Computed values

CoPt3Cu2 in P3m1, no. 156, (11-20)-plane biaxial strain: -4.5%, cell clamped out of plane / revPBE / net magnetic moment μ: 0.4 Bohr magnetons per atom
LiMnMo2O8 in C2/c, no. 15 / DFT-r2SCAN / net magnetic moment μ: 0.3 Bohr magnetons per atom
FeSnF4 in Cmmm, on the lattice of FeCoF4 / DFT-PBE / net magnetic moment μ: 0.7 Bohr magnetons per atom
Rh2AuAg in P2/m, no. 10, lattice parameters set to Pt2AuAg values / AM05 / net magnetic moment μ: 0.0 Bohr magnetons per atom
MnCoPtCu in Pmmm, no. 47 / DFT (LDA) / net magnetic moment μ: 1.3 Bohr magnetons per atom
α-Sr2VO4 in I4/mmm, no. 139 / WC / net magnetic moment μ: 0.1 Bohr magnetons per atom
Sr2ZrRuO6 in I4/m / LAK / net magnetic moment μ: 0.2 Bohr magnetons per atom
BaSrCoNiO5 in Pmmm, at 4 GPa / DFT-PBE / net magnetic moment μ: 0.5 Bohr magnetons per atom
Bi2AlFeO6 in R3, no. 146, ε_[0001] = +3%, uniaxial / mBJ (remark: not the ground state) / net magnetic moment μ: 0.5 Bohr magnetons per atom
nickel dichloride in R-3m, no. 166, lattice parameters set to NiBr2 values / vdW-DF-C09 / net magnetic moment μ: 0.7 Bohr magnetons per atom
CuNiRh2F12 in P-1, no. 2 / AM05 / net magnetic moment μ: 0.3 Bohr magnetons per atom
Sr2HfRuO6 in P4/mcc, no. 124 / DFT-PBEsol / net magnetic moment μ: 0.2 Bohr magnetons per atom